{"formula": "dehydrated a-SiO2 (strained, exposed Si sites, 1.4 free OH nm⁻²)", "case": "C atom (bonded to H, O and C) of intact adsorbed butanal, surface coverage 0.69 nm⁻²", "xc": "HSE06 ΔSCF on r2SCAN+rVV10 geometries", "remark": "not checked against measurements; one small patch, and a learned potential made the glass; the surface is metastable, as it has a lower form; at best metastable, as a reacted form is lower; less sure, as electrons probably drifted into a level that the hole pulls down", "core-level C 1s binding-energy shift (relative to C bonded to H, O and C in gaseous butanal) [eV]": 1.25}